formula	system	functional	remark	result
COH* → CO* + H* on the Al-terminated NiAl(100) surface	-	harmonic transition-state theory on r2SCAN+rVV10//rev-vdW-DF2	the same calculation in rev-vdW-DF2 missed its lab check on barriers; only an estimate, as no saddle converged	log10 of the forward rate coefficient in s⁻¹ at 200 °C 5.5; log10 of the forward rate coefficient in s⁻¹ at 300 °C 6.6; log10 of the forward rate coefficient in s⁻¹ at 400 °C 7.4; 300 °C reverse rate constant per site at unit coverages, log10(k/s⁻¹) -6.4
the reaction Si3H8* → SiH3SiHSiH3* + H* on Si-terminated CoSi2(111) precovered with 9.0 Cl per nm²	1.12 nm² cell	harmonic transition-state theory on RPBE//rev-vdW-DF2	the surface itself rearranges; the layer rearranges into a higher form than its reference, and a lower one may exist; may include a further rebuilding of the surface; the reactant is unbound in this method, so this means little	log10 of the forward rate coefficient in s⁻¹ at 200 °C -25.5; log10 of the forward rate coefficient in s⁻¹ at 300 °C -19.1; log10 of the forward rate coefficient in s⁻¹ at 400 °C -14.6
reaction Mo(CH2CHCH2)Cp(CO)2* → Mo(CH2CHCH2)(CO)2* + (Cp)* on Mo(321) precovered with 1.8 CH2CHCH2 per nm²	periodic surface cell of 1.67 square nanometres	harmonic transition-state theory on optB88-vdW//rev-vdW-DF2	the same calculation in rev-vdW-DF2 missed its lab check on clean surfaces' barriers; the layer rearranges into a higher form than its reference, and a lower one may exist; an adsorbate's ring lies on the surface, and has nearly left its metal; the search may have missed a lower arrangement of the layer; may be too fast, as any rise to the separated fragments isn't counted	log10 of the forward rate coefficient in s⁻¹ at 200 °C 7.1; log10 of the forward rate coefficient in s⁻¹ at 300 °C 8.2; log10 of the forward rate coefficient in s⁻¹ at 400 °C 8.9
the reaction CH3OH* → CH2OH* + H* on Rh(100)	-	harmonic transition-state theory on rev-vdW-DF2	this method missed its lab check on barriers	log10 of the forward rate coefficient in s⁻¹ at 200 °C 8.1; log10 of the forward rate coefficient in s⁻¹ at 300 °C 8.7; log10 of the forward rate coefficient in s⁻¹ at 400 °C 9.1; 300 °C reverse rate constant per site at unit coverages, log10(k/s⁻¹) 6.4; log10 of the reactive sticking coefficient at 300 °C -1.7
the reaction CH3CHCH2* → CH2CHCH2* + H* on Ir(211) precovered with 7.3 CO per nm²	1.09 nm² cell	harmonic transition-state theory on optB88-vdW//rev-vdW-DF2	the same calculation in rev-vdW-DF2 missed its lab check on clean surfaces' barriers; the layer rearranges into a higher form than its reference, and a lower one may exist; the layer has a lower arrangement that the search missed; the barrier may be too high, as the path starts above the reactants' lowest state	log10 of the forward rate coefficient in s⁻¹ at 200 °C 8.0; log10 of the forward rate coefficient in s⁻¹ at 300 °C 8.7; log10 of the forward rate coefficient in s⁻¹ at 400 °C 9.3
reaction Ru(C2H5)Cp(CO)2* → RuCp(CO)2* + C2H5* on Ru(10-15) precovered with 8.9 CO per nm²	periodic surface cell of 1.69 square nanometres	harmonic transition-state theory on rev-vdW-DF2	this method missed its lab check on clean surfaces' barriers; the barrier may be far too high, as the path may not begin at the reactant's lowest pose; may be too fast, as any rise to the separated fragments isn't counted	log10 of the forward rate coefficient in s⁻¹ at 200 °C 3.8; log10 of the forward rate coefficient in s⁻¹ at 300 °C 5.6; log10 of the forward rate coefficient in s⁻¹ at 400 °C 6.9
reaction Nb(CH<sub>3</sub>)<sub>3</sub>Cl<sub>2</sub>* → Nb(CH<sub>3</sub>)<sub>3</sub>Cl* + Cl* on Si-terminated NbSi<sub>2</sub>(10-12) precovered with 7.8 Cl per nm²	periodic surface cell of 1.53 square nanometres	harmonic transition-state theory on r2SCAN+rVV10//rev-vdW-DF2	the same calculation in rev-vdW-DF2 missed its lab check on clean surfaces' barriers; the surface itself rearranges; an adsorbed state may be short-lived; the layer has a lower arrangement that the search missed; the layer rearranges into a higher form than its reference, and a lower one may exist; may be too fast, as any rise to the separated fragments isn't counted	log10 of the forward rate coefficient in s⁻¹ at 200 °C -30.9; log10 of the forward rate coefficient in s⁻¹ at 300 °C -24.0; log10 of the forward rate coefficient in s⁻¹ at 400 °C -19.1
Ta(CH<sub>3</sub>)<sub>2</sub>Cl* + NH* formation from Ta(CH<sub>3</sub>)<sub>2</sub>(NH)Cl* on the (10-11) plane of ε-TaN with a terminating N layer	-	harmonic transition-state theory on r2SCAN+rVV10//rev-vdW-DF2	the same calculation in rev-vdW-DF2 missed its lab check on barriers	log10 of the forward rate coefficient in s⁻¹ at 200 °C 4.2; log10 of the forward rate coefficient in s⁻¹ at 300 °C 5.7; log10 of the forward rate coefficient in s⁻¹ at 400 °C 6.7; 300 °C reverse rate constant per site at unit coverages, log10(k/s⁻¹) 8.0
the reaction SiCl2* → SiCl* + Cl* on Mo/Si-terminated tetragonal MoSi2(110)	-	harmonic transition-state theory on r2SCAN+rVV10//rev-vdW-DF2	the same calculation in rev-vdW-DF2 missed its lab check on barriers	log10 of the forward rate coefficient in s⁻¹ at 200 °C 11.0; log10 of the forward rate coefficient in s⁻¹ at 300 °C 11.3; log10 of the forward rate coefficient in s⁻¹ at 400 °C 11.5; 300 °C reverse rate constant per site at unit coverages, log10(k/s⁻¹) 8.3; log10 of the reactive sticking coefficient at 300 °C 0.0
OOH* → O<sub>2</sub>* + H* on Pt(111)	-	harmonic transition-state theory on RPBE//rev-vdW-DF2	-	log10 of the forward rate coefficient in s⁻¹ at 200 °C 7.6; log10 of the forward rate coefficient in s⁻¹ at 300 °C 8.5; log10 of the forward rate coefficient in s⁻¹ at 400 °C 9.0; 300 °C reverse rate constant per site at unit coverages, log10(k/s⁻¹) 9.2
the reaction Hf(NH)F* → HfF* + NH* on Hf/N-terminated HfN(100)	-	harmonic transition-state theory on RPBE//rev-vdW-DF2	the saddle has no imaginary mode on a rigid slab	log10 of the forward rate coefficient in s⁻¹ at 200 °C -14.4; log10 of the forward rate coefficient in s⁻¹ at 300 °C -9.6; log10 of the forward rate coefficient in s⁻¹ at 400 °C -6.2; 300 °C reverse rate constant per site at unit coverages, log10(k/s⁻¹) 5.4
dissociation of adsorbed Cu(P(CH<sub>3</sub>)<sub>3</sub>) into adsorbed Cu and adsorbed P(CH<sub>3</sub>)<sub>3</sub> on the Al/Cu-terminated (001) surface of η2-CuAl, indexed with b < c < a	-	harmonic transition-state theory on optB88-vdW//rev-vdW-DF2	the same calculation in rev-vdW-DF2 missed its lab check on barriers	log10 of the forward rate coefficient in s⁻¹ at 200 °C 4.4; log10 of the forward rate coefficient in s⁻¹ at 300 °C 5.8; log10 of the forward rate coefficient in s⁻¹ at 400 °C 6.8; 300 °C reverse rate constant per site at unit coverages, log10(k/s⁻¹) 8.2